Simulation summary

When RhPdGa2 (P4/mmm) is calculated with r2SCAN, the plasma frequency is 6.15 eV, the rms Fermi velocity is 7.18 ×10⁵ m/s, the resistivity times mean free path is 11.2 ×10⁻¹⁶ Ω m², the lowest plasma frequency is 5.34 eV, the highest plasma frequency is 7.52 eV and the resistivity times mean free path along best axis is 8.68 ×10⁻¹⁶ Ω m².

We ran r2SCAN on HgO2Yb (No. 166) and found that its plasma frequency is 2.02 eV, its rms Fermi velocity is 2.74 ×10⁵ m/s, its resistivity times mean free path is 35.8 ×10⁻¹⁶ Ω m², its lowest plasma frequency is 1.06 eV, its highest plasma frequency is 2.35 eV and its resistivity times mean free path along best axis is 26.6 ×10⁻¹⁶ Ω m².

We ran r2SCAN on Ru2InSi (P4/mmm) and found that its plasma frequency is 5.60 eV, its rms Fermi velocity is 5.70 ×10⁵ m/s, its resistivity times mean free path is 11.4 ×10⁻¹⁶ Ω m², its lowest plasma frequency is 4.51 eV, its highest plasma frequency is 6.08 eV and its resistivity times mean free path along best axis is 9.85 ×10⁻¹⁶ Ω m².

When CrPd9Ti2 (No. 123) is calculated with r2SCAN, the plasma frequency is 2.77 eV, the rms Fermi velocity is 2.54 ×10⁵ m/s, the resistivity times mean free path is 19.3 ×10⁻¹⁶ Ω m², the lowest plasma frequency is 1.95 eV, the highest plasma frequency is 3.11 eV and the resistivity times mean free path along best axis is 15.4 ×10⁻¹⁶ Ω m².